Relaxed structures from a DFT study of AlH(CH3)2 adsorbed on Al-terminated RuAl(100) precovered with 1.9 PF3 per nm²

They can include metastable forms and reference structures, such as a clean host or a free molecule. Learned potentials proposed many of the starting structures, and made any amorphous part.

A slab (Al49C2F6H7P2Ru36), relaxed in rev-vdW-DF2 with the first 48 atoms held:
102
Lattice="10.7907 0 0 -4.1503 9.9606 0 0 0 25" pbc="T T F"
Al 0 0 6
Al 4.15 0.83 6
Al 8.3 1.66 6
Al 1.66 2.49 6
Al 5.81 3.32 6
Al -0.83 4.15 6
Al 3.32 4.98 6
Al 7.471 5.81 6
Al 0.83 6.64 6
Al 4.98 7.471 6
Al -1.66 8.3 6
Al 2.49 9.131 6
Ru 2.075 0.415 7.496
Ru 6.225 1.245 7.496
Ru -0.415 2.075 7.496
Ru 3.735 2.905 7.496
Ru 7.886 3.735 7.496
Ru 1.245 4.565 7.496
Ru 5.395 5.395 7.496
Ru -1.245 6.225 7.496
Ru 2.905 7.056 7.496
Ru 7.055 7.886 7.496
Ru 0.415 8.716 7.496
Ru 4.565 9.546 7.496
Al 0 0 8.993
Al 4.15 0.83 8.993
Al 8.3 1.66 8.993
Al 1.66 2.49 8.993
Al 5.81 3.32 8.993
Al -0.83 4.15 8.993
Al 3.32 4.98 8.993
Al 7.471 5.81 8.993
Al 0.83 6.64 8.993
Al 4.98 7.471 8.993
Al -1.66 8.3 8.993
Al 2.49 9.131 8.993
Ru 2.075 0.415 10.489
Ru 6.225 1.245 10.489
Ru -0.415 2.075 10.489
Ru 3.735 2.905 10.489
Ru 7.886 3.735 10.489
Ru 1.245 4.565 10.489
Ru 5.395 5.395 10.489
Ru -1.245 6.225 10.489
Ru 2.905 7.056 10.489
Ru 7.055 7.886 10.489
Ru 0.415 8.716 10.489
Ru 4.565 9.546 10.489
Al 4.14 0.835 11.968
Al 8.31 1.664 11.966
Al 1.679 2.513 11.959
Al 5.802 3.373 12.015
Al -0.832 4.143 11.966
Al 7.42 5.796 12.018
Al 0.867 6.649 11.983
Al -1.67 8.309 11.969
Al 2.493 9.094 11.983
Al 6.628 9.937 11.957
Al 3.363 5.022 12.051
Al 4.959 7.412 12.051
Ru 6.228 1.233 13.417
Ru -1.232 6.23 13.421
Ru 2.068 0.422 13.464
Ru -0.407 2.073 13.465
Ru 3.761 2.931 13.533
Ru 7.889 3.728 13.521
Ru 1.238 4.593 13.512
Ru 7.04 7.854 13.53
Ru 0.413 8.71 13.506
Ru 4.537 9.537 13.506
Ru 2.879 7.079 13.642
Ru 5.432 5.376 13.95
Al 0.004 0.005 14.731
Al 1.662 2.489 14.746
Al 4.085 0.82 14.828
Al -0.809 4.083 14.849
Al -1.683 8.368 14.842
Al 8.377 1.657 14.856
Al 0.72 6.653 14.939
Al 2.429 9.226 14.931
Al 5.888 3.125 14.955
Al 3.176 4.953 14.981
Al 7.677 5.815 14.956
Al 4.958 7.606 15.007
F 4.234 0.825 16.638
F 8.317 1.534 16.637
F -0.801 4.215 16.645
Al 5.175 5.53 16.582
F -1.699 8.249 16.637
P 6.213 1.146 16.736
H 3.467 5.07 16.696
P -1.238 6.228 16.744
H 4.621 8.578 16.999
C 5.001 7.561 17.216
H 5.985 7.707 17.69
H 7.064 4.193 17.819
H 4.291 7.215 17.991
C 6.095 4.642 18.086
F 6.202 1.066 18.357
F -1.314 6.216 18.364
H 5.465 3.84 18.503
H 6.284 5.371 18.891

A slab (Al49C2F6H7P2Ru36), relaxed in rev-vdW-DF2 with the first 48 atoms held:
102
Lattice="10.7907 0 0 -4.1503 9.9606 0 0 0 25" pbc="T T F"
Al 0 0 6
Al 4.15 0.83 6
Al 8.3 1.66 6
Al 1.66 2.49 6
Al 5.81 3.32 6
Al -0.83 4.15 6
Al 3.32 4.98 6
Al 7.471 5.81 6
Al 0.83 6.64 6
Al 4.98 7.471 6
Al -1.66 8.3 6
Al 2.49 9.131 6
Ru 2.075 0.415 7.496
Ru 6.225 1.245 7.496
Ru -0.415 2.075 7.496
Ru 3.735 2.905 7.496
Ru 7.886 3.735 7.496
Ru 1.245 4.565 7.496
Ru 5.395 5.395 7.496
Ru -1.245 6.225 7.496
Ru 2.905 7.056 7.496
Ru 7.055 7.886 7.496
Ru 0.415 8.716 7.496
Ru 4.565 9.546 7.496
Al 0 0 8.993
Al 4.15 0.83 8.993
Al 8.3 1.66 8.993
Al 1.66 2.49 8.993
Al 5.81 3.32 8.993
Al -0.83 4.15 8.993
Al 3.32 4.98 8.993
Al 7.471 5.81 8.993
Al 0.83 6.64 8.993
Al 4.98 7.471 8.993
Al -1.66 8.3 8.993
Al 2.49 9.131 8.993
Ru 2.075 0.415 10.489
Ru 6.225 1.245 10.489
Ru -0.415 2.075 10.489
Ru 3.735 2.905 10.489
Ru 7.886 3.735 10.489
Ru 1.245 4.565 10.489
Ru 5.395 5.395 10.489
Ru -1.245 6.225 10.489
Ru 2.905 7.056 10.489
Ru 7.055 7.886 10.489
Ru 0.415 8.716 10.489
Ru 4.565 9.546 10.489
Al 4.13 0.841 11.97
Al 8.286 1.653 11.964
Al 1.682 2.51 11.992
Al 5.799 3.355 11.989
Al -0.825 4.168 11.969
Al 3.337 4.967 12.026
Al 7.449 5.827 12
Al 0.843 6.632 11.981
Al 4.984 7.437 12.009
Al -1.685 8.281 11.991
Al 2.507 9.117 11.969
Al -4.134 9.953 11.973
Ru -0.415 2.089 13.435
Ru 0.4 8.714 13.442
Ru 2.079 0.411 13.523
Ru 6.198 1.219 13.474
Ru 7.911 3.725 13.486
Ru -1.195 6.21 13.549
Ru 2.906 7.051 13.524
Ru 7.031 7.921 13.549
Ru 4.591 9.56 13.497
Ru 3.744 2.878 13.551
Ru 1.202 4.588 13.562
Ru 5.379 5.407 13.781
Al 8.235 1.634 14.841
Al 5.849 3.224 14.781
Al 7.568 5.81 14.763
Al 2.541 9.14 14.814
Al -0.012 0.123 14.902
Al 4.161 0.73 14.922
Al 1.712 2.486 14.87
Al 3.178 4.958 14.911
Al 0.834 6.759 14.948
Al 4.962 7.602 14.947
Al -1.737 8.296 14.895
Al -0.823 4.043 14.957
Al 5.165 5.496 16.483
F 8.295 1.675 16.628
H 3.496 5.039 16.629
F 2.41 9.134 16.631
F 1.565 2.491 16.675
F -1.663 8.274 16.673
P -0.426 2.108 16.761
P 0.46 8.717 16.763
H 4.753 8.475 16.966
C 5.079 7.446 17.207
H 6.282 3.342 17.553
H 6.08 7.556 17.657
C 6.208 4.421 17.773
H 7.246 4.786 17.861
H 4.36 7.17 18
F -0.444 2.171 18.382
F 0.533 8.675 18.386
H 5.74 4.507 18.768

A slab (Al49C2F6H7P2Ru36), relaxed in rev-vdW-DF2 with the first 48 atoms held:
102
Lattice="10.7907 0 0 -4.1503 9.9606 0 0 0 25" pbc="T T F"
Al 0 0 6
Al 4.15 0.83 6
Al 8.3 1.66 6
Al 1.66 2.49 6
Al 5.81 3.32 6
Al -0.83 4.15 6
Al 3.32 4.98 6
Al 7.471 5.81 6
Al 0.83 6.64 6
Al 4.98 7.471 6
Al -1.66 8.3 6
Al 2.49 9.131 6
Ru 2.075 0.415 7.496
Ru 6.225 1.245 7.496
Ru -0.415 2.075 7.496
Ru 3.735 2.905 7.496
Ru 7.886 3.735 7.496
Ru 1.245 4.565 7.496
Ru 5.395 5.395 7.496
Ru -1.245 6.225 7.496
Ru 2.905 7.056 7.496
Ru 7.055 7.886 7.496
Ru 0.415 8.716 7.496
Ru 4.565 9.546 7.496
Al 0 0 8.993
Al 4.15 0.83 8.993
Al 8.3 1.66 8.993
Al 1.66 2.49 8.993
Al 5.81 3.32 8.993
Al -0.83 4.15 8.993
Al 3.32 4.98 8.993
Al 7.471 5.81 8.993
Al 0.83 6.64 8.993
Al 4.98 7.471 8.993
Al -1.66 8.3 8.993
Al 2.49 9.131 8.993
Ru 2.075 0.415 10.489
Ru 6.225 1.245 10.489
Ru -0.415 2.075 10.489
Ru 3.735 2.905 10.489
Ru 7.886 3.735 10.489
Ru 1.245 4.565 10.489
Ru 5.395 5.395 10.489
Ru -1.245 6.225 10.489
Ru 2.905 7.056 10.489
Ru 7.055 7.886 10.489
Ru 0.415 8.716 10.489
Ru 4.565 9.546 10.489
Al 10.784 0.01 11.971
Al 4.178 0.811 12.015
Al 8.277 1.643 12
Al 1.681 2.482 11.968
Al 5.8 3.29 12.003
Al -0.85 4.161 11.969
Al 3.337 4.983 11.98
Al 7.482 5.799 11.972
Al 0.844 6.663 11.988
Al 4.967 7.469 11.974
Al -1.643 8.321 11.986
Al 2.456 9.148 12.015
Ru 1.246 4.57 13.441
Ru 7.06 7.889 13.44
Ru 2.045 0.427 13.529
Ru -0.379 2.103 13.483
Ru 3.728 2.917 13.527
Ru 7.861 3.715 13.49
Ru 5.413 5.418 13.51
Ru -1.233 6.249 13.51
Ru 2.925 7.04 13.539
Ru 4.571 9.529 13.51
Ru 0.371 8.65 13.618
Ru 6.223 1.237 13.776
Al 4.041 0.813 14.801
Al -0.903 4.151 14.817
Al 7.505 5.749 14.838
Al 2.509 9.026 14.825
Al -0.021 0.079 14.866
Al 8.447 1.688 14.855
Al 1.645 2.6 14.912
Al 5.788 3.418 14.924
Al 3.39 5.006 14.883
Al 5.09 7.491 14.911
Al 0.849 6.515 14.96
Al -1.784 8.278 14.959
Al 6.466 1.409 16.48
H 8.181 1.651 16.571
F -0.745 4.186 16.642
F 7.489 5.882 16.642
F 3.328 5.06 16.653
F -4.126 9.941 16.654
P 1.158 4.592 16.765
P 7.081 7.885 16.754
H 5.558 4.254 16.924
C 5.812 3.217 17.21
H 2.345 8.931 17.534
H 4.922 2.887 17.773
C 1.91 9.92 17.768
H 6.652 3.368 17.913
H 0.825 9.763 17.888
F 1.077 4.699 18.384
F 7.173 7.884 18.375
H 6.473 0.245 18.75

A slab (Al49C2F6H7P2Ru36), relaxed in rev-vdW-DF2 with the first 48 atoms held:
102
Lattice="10.7907 0 0 -4.1503 9.9606 0 0 0 25" pbc="T T F"
Al 0 0 6
Al 4.15 0.83 6
Al 8.3 1.66 6
Al 1.66 2.49 6
Al 5.81 3.32 6
Al -0.83 4.15 6
Al 3.32 4.98 6
Al 7.471 5.81 6
Al 0.83 6.64 6
Al 4.98 7.471 6
Al -1.66 8.3 6
Al 2.49 9.131 6
Ru 2.075 0.415 7.496
Ru 6.225 1.245 7.496
Ru -0.415 2.075 7.496
Ru 3.735 2.905 7.496
Ru 7.886 3.735 7.496
Ru 1.245 4.565 7.496
Ru 5.395 5.395 7.496
Ru -1.245 6.225 7.496
Ru 2.905 7.056 7.496
Ru 7.055 7.886 7.496
Ru 0.415 8.716 7.496
Ru 4.565 9.546 7.496
Al 0 0 8.993
Al 4.15 0.83 8.993
Al 8.3 1.66 8.993
Al 1.66 2.49 8.993
Al 5.81 3.32 8.993
Al -0.83 4.15 8.993
Al 3.32 4.98 8.993
Al 7.471 5.81 8.993
Al 0.83 6.64 8.993
Al 4.98 7.471 8.993
Al -1.66 8.3 8.993
Al 2.49 9.131 8.993
Ru 2.075 0.415 10.489
Ru 6.225 1.245 10.489
Ru -0.415 2.075 10.489
Ru 3.735 2.905 10.489
Ru 7.886 3.735 10.489
Ru 1.245 4.565 10.489
Ru 5.395 5.395 10.489
Ru -1.245 6.225 10.489
Ru 2.905 7.056 10.489
Ru 7.055 7.886 10.489
Ru 0.415 8.716 10.489
Ru 4.565 9.546 10.489
Al 4.163 0.891 12.033
Al 8.272 1.66 11.974
Al 1.711 2.523 12.033
Al 5.767 3.295 12.036
Al -0.817 4.168 11.978
Al 3.315 4.928 12.034
Al 7.46 5.791 11.961
Al 0.838 6.616 11.973
Al 4.967 7.458 11.959
Al -1.667 8.315 11.962
Al 2.503 9.149 11.979
Al -4.134 9.959 11.963
Ru -0.422 2.084 13.427
Ru 0.426 8.714 13.425
Ru 2.086 0.428 13.527
Ru 7.902 3.721 13.504
Ru 5.363 5.356 13.532
Ru -1.237 6.245 13.481
Ru 2.885 7.059 13.498
Ru 7.051 7.875 13.459
Ru 4.581 9.569 13.486
Ru 6.248 1.242 13.589
Ru 1.239 4.588 13.583
Ru 3.707 2.869 13.955
Al 7.465 5.813 14.739
Al 4.987 7.475 14.726
Al -1.725 8.282 14.827
Al 6.652 9.893 14.834
Al 8.406 1.673 14.919
Al -0.857 4.249 14.887
Al 0.793 6.737 14.909
Al 2.595 9.132 14.893
Al 4.196 0.627 14.964
Al 1.458 2.453 14.966
Al 5.965 3.328 14.969
Al 3.26 5.112 14.998
F 10.754 0.06 16.641
Al 3.909 3.137 16.583
F -1.568 8.232 16.64
H 5.659 3.396 16.681
F -0.867 4.127 16.669
P 0.39 8.571 16.747
F 2.53 8.992 16.664
P -0.446 2.037 16.752
H 3.184 6.153 16.976
C 3.28 5.075 17.209
H 2.334 4.806 17.709
H 2.62 1.268 17.892
H 4.087 5.069 17.965
C 3.447 1.965 18.102
H 4.317 1.363 18.407
F -0.408 2.012 18.372
F 0.375 8.433 18.363
H 3.146 2.577 18.968

A slab (Al49C2F6H7P2Ru36), relaxed in rev-vdW-DF2 with the first 48 atoms held:
102
Lattice="10.7907 0 0 -4.1503 9.9606 0 0 0 25" pbc="T T F"
Al 0 0 6
Al 4.15 0.83 6
Al 8.3 1.66 6
Al 1.66 2.49 6
Al 5.81 3.32 6
Al -0.83 4.15 6
Al 3.32 4.98 6
Al 7.471 5.81 6
Al 0.83 6.64 6
Al 4.98 7.471 6
Al -1.66 8.3 6
Al 2.49 9.131 6
Ru 2.075 0.415 7.496
Ru 6.225 1.245 7.496
Ru -0.415 2.075 7.496
Ru 3.735 2.905 7.496
Ru 7.886 3.735 7.496
Ru 1.245 4.565 7.496
Ru 5.395 5.395 7.496
Ru -1.245 6.225 7.496
Ru 2.905 7.056 7.496
Ru 7.055 7.886 7.496
Ru 0.415 8.716 7.496
Ru 4.565 9.546 7.496
Al 0 0 8.993
Al 4.15 0.83 8.993
Al 8.3 1.66 8.993
Al 1.66 2.49 8.993
Al 5.81 3.32 8.993
Al -0.83 4.15 8.993
Al 3.32 4.98 8.993
Al 7.471 5.81 8.993
Al 0.83 6.64 8.993
Al 4.98 7.471 8.993
Al -1.66 8.3 8.993
Al 2.49 9.131 8.993
Ru 2.075 0.415 10.489
Ru 6.225 1.245 10.489
Ru -0.415 2.075 10.489
Ru 3.735 2.905 10.489
Ru 7.886 3.735 10.489
Ru 1.245 4.565 10.489
Ru 5.395 5.395 10.489
Ru -1.245 6.225 10.489
Ru 2.905 7.056 10.489
Ru 7.055 7.886 10.489
Ru 0.415 8.716 10.489
Ru 4.565 9.546 10.489
Al 4.163 0.862 12.001
Al 8.273 1.667 11.973
Al 1.689 2.506 11.974
Al 5.789 3.347 12.039
Al -0.833 4.137 11.965
Al 3.36 4.968 12.017
Al 7.447 5.785 11.995
Al 0.846 6.652 11.971
Al 4.966 7.44 11.993
Al -1.672 8.305 11.969
Al 2.475 9.132 11.982
Al -4.134 9.944 11.965
Ru -1.245 6.212 13.437
Ru 4.567 9.535 13.443
Ru 2.098 0.424 13.481
Ru 6.225 1.246 13.532
Ru -0.449 2.046 13.468
Ru 7.92 3.718 13.55
Ru 1.231 4.593 13.486
Ru 7.038 7.863 13.518
Ru 0.4 8.699 13.506
Ru 5.435 5.451 13.64
Ru 2.885 7.078 13.552
Ru 3.769 2.921 13.777
Al 1.57 2.483 14.72
Al 0.075 0.009 14.827
Al 3.273 5.08 14.828
Al -1.69 8.341 14.819
Al 4.154 0.73 14.921
Al 8.312 1.545 14.91
Al 5.983 3.346 14.939
Al -0.801 4.058 14.882
Al 7.602 5.823 14.95
Al 0.719 6.63 14.918
Al 2.414 9.126 14.883
Al 4.959 7.589 14.966
Al 3.967 2.841 16.476
F 10.728 0.009 16.64
H 5.648 3.259 16.645
F -1.652 8.192 16.637
F -0.758 4.127 16.657
F 2.497 9.115 16.663
P -1.209 6.26 16.754
P 4.624 9.561 16.758
H 0.144 9.849 16.944
C 4.008 0.922 17.213
H 3.003 5.111 17.476
H 3.013 0.82 17.675
C 2.966 4.029 17.707
H 1.897 3.762 17.765
H 4.75 1.153 17.999
F -1.185 6.317 18.377
F 4.67 9.551 18.382
H 3.401 3.924 18.715

A slab (Al49C2F6H7P2Ru36), relaxed in rev-vdW-DF2 with the first 48 atoms held:
102
Lattice="10.7907 0 0 -4.1503 9.9606 0 0 0 30" pbc="T T F"
Al 0 0 6
Al 4.15 0.83 6
Al 8.3 1.66 6
Al 1.66 2.49 6
Al 5.81 3.32 6
Al -0.83 4.15 6
Al 3.32 4.98 6
Al 7.471 5.81 6
Al 0.83 6.64 6
Al 4.98 7.471 6
Al -1.66 8.3 6
Al 2.49 9.131 6
Ru 2.075 0.415 7.496
Ru 6.225 1.245 7.496
Ru -0.415 2.075 7.496
Ru 3.735 2.905 7.496
Ru 7.886 3.735 7.496
Ru 1.245 4.565 7.496
Ru 5.395 5.395 7.496
Ru -1.245 6.225 7.496
Ru 2.905 7.056 7.496
Ru 7.055 7.886 7.496
Ru 0.415 8.716 7.496
Ru 4.565 9.546 7.496
Al 0 0 8.993
Al 4.15 0.83 8.993
Al 8.3 1.66 8.993
Al 1.66 2.49 8.993
Al 5.81 3.32 8.993
Al -0.83 4.15 8.993
Al 3.32 4.98 8.993
Al 7.471 5.81 8.993
Al 0.83 6.64 8.993
Al 4.98 7.471 8.993
Al -1.66 8.3 8.993
Al 2.49 9.131 8.993
Ru 2.075 0.415 10.489
Ru 6.225 1.245 10.489
Ru -0.415 2.075 10.489
Ru 3.735 2.905 10.489
Ru 7.886 3.735 10.489
Ru 1.245 4.565 10.489
Ru 5.395 5.395 10.489
Ru -1.245 6.225 10.489
Ru 2.905 7.056 10.489
Ru 7.055 7.886 10.489
Ru 0.415 8.716 10.489
Ru 4.565 9.546 10.489
Al 10.783 0.014 11.974
Al 4.16 0.842 11.986
Al 8.317 1.659 11.975
Al 1.675 2.52 12.007
Al 5.793 3.321 11.982
Al -0.809 4.176 12.007
Al 3.292 4.959 12.001
Al 7.478 5.823 11.986
Al 0.821 6.606 12.001
Al 4.983 7.456 11.964
Al -1.653 8.284 11.982
Al 2.476 9.127 11.964
Ru 2.082 0.421 13.454
Ru 6.24 1.269 13.502
Ru -0.401 2.096 13.544
Ru 7.889 3.744 13.457
Ru 5.404 5.377 13.519
Ru 2.891 7.035 13.521
Ru 7.073 7.908 13.501
Ru 0.395 8.718 13.52
Ru 4.556 9.533 13.481
Ru 3.757 2.893 13.588
Ru -1.263 6.242 13.588
Ru 1.207 4.509 13.669
Al 3.341 4.963 14.824
Al 0.806 6.656 14.827
Al 4.99 7.472 14.754
Al 2.487 9.14 14.757
Al 6.576 9.949 14.845
Al 4.251 0.837 14.909
Al 8.315 1.596 14.85
Al 5.92 3.336 14.941
Al 7.44 5.903 14.905
Al -1.686 8.408 14.944
Al 1.692 2.356 14.979
Al -0.965 4.129 14.98
F 4.161 0.77 16.683
F 8.244 1.718 16.654
F 7.408 5.79 16.68
F -4.068 9.934 16.653
P 2.047 0.346 16.772
P 7.84 3.689 16.773
F 2.014 0.28 18.391
F 7.792 3.64 18.394
H 0.846 8.093 19.668
H 3.728 0.985 20.99
Al 0.709 8.658 21.167
H -1.641 9.7 21.206
C 3.507 0.058 21.546
H 2.893 7.673 22.16
C 1.899 7.94 22.549
H 3.439 0.318 22.613
H 1.47 7.012 22.966
H 2.035 8.631 23.395

A slab (Al48F6P2Ru36), relaxed in rev-vdW-DF2 with the first 48 atoms held:
92
Lattice="10.7907 0 0 -4.1503 9.9606 0 0 0 25" pbc="T T F"
Al 0 0 6
Al 4.15 0.83 6
Al 8.3 1.66 6
Al 1.66 2.49 6
Al 5.81 3.32 6
Al -0.83 4.15 6
Al 3.32 4.98 6
Al 7.471 5.81 6
Al 0.83 6.64 6
Al 4.98 7.471 6
Al -1.66 8.3 6
Al 2.49 9.131 6
Ru 2.075 0.415 7.496
Ru 6.225 1.245 7.496
Ru -0.415 2.075 7.496
Ru 3.735 2.905 7.496
Ru 7.886 3.735 7.496
Ru 1.245 4.565 7.496
Ru 5.395 5.395 7.496
Ru -1.245 6.225 7.496
Ru 2.905 7.056 7.496
Ru 7.055 7.886 7.496
Ru 0.415 8.716 7.496
Ru 4.565 9.546 7.496
Al 0 0 8.993
Al 4.15 0.83 8.993
Al 8.3 1.66 8.993
Al 1.66 2.49 8.993
Al 5.81 3.32 8.993
Al -0.83 4.15 8.993
Al 3.32 4.98 8.993
Al 7.471 5.81 8.993
Al 0.83 6.64 8.993
Al 4.98 7.471 8.993
Al -1.66 8.3 8.993
Al 2.49 9.131 8.993
Ru 2.075 0.415 10.489
Ru 6.225 1.245 10.489
Ru -0.415 2.075 10.489
Ru 3.735 2.905 10.489
Ru 7.886 3.735 10.489
Ru 1.245 4.565 10.489
Ru 5.395 5.395 10.489
Ru -1.245 6.225 10.489
Ru 2.905 7.056 10.489
Ru 7.055 7.886 10.489
Ru 0.415 8.716 10.489
Ru 4.565 9.546 10.489
Al 4.166 0.859 12.005
Al 8.282 1.661 11.981
Al 1.681 2.516 12.005
Al 5.782 3.299 12
Al -0.824 4.164 11.985
Al 3.312 4.947 12
Al 7.472 5.796 11.964
Al 0.838 6.624 11.981
Al 4.966 7.467 11.964
Al -1.668 8.315 11.974
Al 2.501 9.142 11.986
Al -4.134 9.959 11.974
Ru 2.089 0.437 13.542
Ru -0.412 2.083 13.452
Ru 7.895 3.718 13.52
Ru 5.381 5.374 13.52
Ru -1.229 6.248 13.501
Ru 2.885 7.057 13.52
Ru 7.046 7.872 13.481
Ru 0.422 8.722 13.453
Ru 4.58 9.57 13.502
Ru 6.248 1.234 13.585
Ru 1.226 4.582 13.584
Ru 3.697 2.847 13.669
Al 5.831 3.302 14.823
Al 3.295 4.992 14.823
Al 7.48 5.812 14.755
Al 4.978 7.48 14.755
Al -1.725 8.291 14.845
Al 6.656 9.897 14.847
Al 8.411 1.676 14.938
Al -0.86 4.243 14.902
Al 0.802 6.748 14.938
Al 2.588 9.138 14.905
Al 4.183 0.696 14.98
Al 1.524 2.469 14.98
F 10.745 0.062 16.651
F -0.882 4.13 16.677
F -1.581 8.283 16.652
F 2.501 9.082 16.677
P -0.453 2.03 16.769
P 0.38 8.663 16.77
F -0.488 1.99 18.387
F 0.349 8.614 18.387
